We ran PBE on an ultrathin sheet of ordered Hf0.5Zr0.5NBr (in-plane uniaxial ε = +1.5%, ⊥ shortest lattice translation) and found that its electron affinity is 4.31 eV.
When Ta5W3 (space group Cmm2) is calculated with PET-OMat-S (machine-learned potential), the lowest optical phonon at the zone centre (negative if imaginary) is 33.39 cm⁻¹.
We ran PBE on ordered Mg0.5Cd0.5Ga2O4 (space group F-43m) and found that its lattice constant a is 8.616 Å, its density is 5.646 g/cm³, its mean distance to the nearest neighbour is 2.032 Å, its shortest distance from Mg to its first shell of neighbours is 2.038 Å and its longest distance from Mg to its first shell of neighbours is 2.038 Å.
When CrO6TeY (space group P-31c) is calculated with PBE+U, the energy of formation is -2.55 eV per atom.
We ran PBEsol on ordered Cd2Sn0.5Si0.5O4 (space group I-4) ([001] axis strained uniaxially by -0.75%) and found that its energy relative to the unstrained cell is 0.242 meV/atom and its uniaxial stress, positive in tension is -0.374 GPa.
When STeW (space group P-3m1) (biaxial ε∥ = -1.5%, (0001) plane) is calculated with PBE+D3(BJ), the energy relative to the unstrained cell is 6.828 meV/atom and the mean in-plane stress, positive in tension is -3.547 GPa.
We ran PBEsol on ordered MgS0.6Se0.4 (space group R3m) and found that its mean electron mass is 0.23 electron masses.
When Cd5Hg5S2Se8 (space group Cm) is calculated with PET-MAD-S 1.6 (machine-learned potential), the lowest optical phonon at the zone centre (negative if imaginary) is 16.49 cm⁻¹.
When NbSi2Tl (space group P63mc) is calculated with PBE, the density of states within about 0.2 eV of the Fermi level is 0.600 states/eV per atom.
We ran PET-OMat-S+D3(BJ) (machine-learned potential) on Cs4NaLiSb2Cl12 (space group I4/mmm) (-3% uniaxial strain along [001]) and found that its energy relative to the unstrained cell is 4.588 meV/atom and its uniaxial stress, positive in tension is -1.673 GPa.
We ran PET-OMat-S (machine-learned potential) on CoLaPtSi2 (space group I-4m2) and found that its shear modulus (Hill average) is 66.62 GPa, its Young's modulus (Hill average) is 168.1 GPa, its elastic constant C11 is 189.0 GPa, its elastic constant C12 is 56.99 GPa, its elastic constant C13 is 94.28 GPa and its elastic constant C33 is 194.3 GPa.
When Rb2SiF6 (space group Fm-3m) (-0.5% uniaxial strain along [111]) is calculated with PBEsol, the static permittivity is 5.4.
We ran PBEsol on NbSi2W (space group Immm) and found that its lowest optical phonon at the zone centre (negative if imaginary) is -127.9 cm⁻¹.
When NiAg2In (space group P3m1) (at 8 GPa) is calculated with PBEsol, the computed band gap is 0.00 eV.
When Sc2InN3 (space group C2/m) (C2/m order with 50% unlike pairs) is calculated with PET-OMat-S+D3(BJ) (machine-learned potential), the volume is 11.7 Å³ per atom.
When HfNbO6Sr2 (space group P4/mmm) is calculated with r²SCAN, the elastic constant C33 is 357.0 GPa and the elastic constant C44 is 72.16 GPa.
We ran PBEsol on monoclinic LiVO3 (space group C2/c) (+1.5% uniaxial strain along [001]) and found that its longest distance from Li to its first shell of neighbours is 2.293 Å and its mean transverse strain is -0.543 %.
When Al2GaGdO6 (space group Cm) is calculated with PBEsol, the largest spin moment on one atom is 6.768 μB.
When BH2O3RbZn2 (space group R32) (in the RbZn2BO3F2 lattice) is calculated with PBE (remark: doubtful: it relaxed to a cell whose proportions differ from the given one's by over 8%), the computed band gap is 4.00 eV.
We ran r²SCAN on ordered Hg0.25Mg0.75S0.5Se0.5 (space group Pmm2) and found that its energy of formation is -1.21 eV per atom.
We ran mBJ on Al3As2P (space group P3m1) (biaxial ε∥ = +1%, (0001) plane) and found that its computed band gap is 2.18 eV.
When RhCo3Pt (space group R3m) is calculated with MACE-MPA-0 (machine-learned potential), the shear modulus (Hill average) is 95.44 GPa, the Young's modulus (Hill average) is 248.9 GPa, the elastic constant C11 is 395.8 GPa, the elastic constant C12 is 153.6 GPa, the elastic constant C13 is 118.3 GPa and the elastic constant C33 is 342.3 GPa.
When Co4B3 (space group C2/c) (-0.5% uniaxial strain along [001]) is calculated with PBE, the lattice constant a is 6.304 Å, the lattice constant b is 4.912 Å, the lattice constant c is 7.609 Å, the density is 7.695 g/cm³, the mean distance to the nearest neighbour is 1.961 Å and the shortest distance from Co to its first shell of neighbours is 1.991 Å.
When CuAlW2O8 (space group P2) is calculated with MACE-MPA-0 (machine-learned potential), the lowest optical phonon at the zone centre (negative if imaginary) is 92.67 cm⁻¹.